Compound; Symmetry; System; Functional; Result
ordered Mg0.75Zn0.25O; #166; uniaxial strain ∥ [11-20]: +1%; r2SCAN; "strain energy Es 0.848 meV per atom; longitudinal stress in uniaxial tension (+) or compression (−) 2.855 GPa"
WMo2ReS8; #8; uniaxial strain ∥ [010]: -3%; r2SCAN+D3(BJ); mean atomic volume 18 A^3/atom